DFT results

| Formula | System | Functional | Remark | Lower limit of log10 of the uptake rate on Cu(111) over that on ZrO2 (150 °C) | Lower limit of log10 of the uptake rate on Cu(111) over that on ZrO2 (250 °C) | Lower limit of log10 of the uptake rate on Cu(111) over that on ZrO2 (350 °C) | Upper limit of log10 of the uptake rate on Cu(111) over that on ZrO2 (150 °C) | Upper limit of log10 of the uptake rate on Cu(111) over that on ZrO2 (250 °C) | Upper limit of log10 of the uptake rate on Cu(111) over that on ZrO2 (350 °C) |
|---|---|---|---|---|---|---|---|---|---|
| bare Cu(111) surface against a hydroxylated ZrO2(-111) surface of the monoclinic phase, with 4.5 bridging OH per nm² | initial uptake of HfCl4 after the inhibitor acetylacetone (enol) (100 Pa; a full layer wherever it stays), precursor pressure of 10 Pa | transition-state theory on rev-vdW-DF2//r2SCAN+rVV10 (no better than guessing on published processes) | this method missed its lab check on sticking probabilities; first steps on ideal surfaces, not a film's selectivity; the limits are for a further step that takes 1 s or no time; this approach missed its lab check on selectivity; uptake on Cu(111) may be too high; uptake on ZrO2 is rough | 2.4 | -0.3 | -2.1 | 11.2 | 9.9 | 8.9 |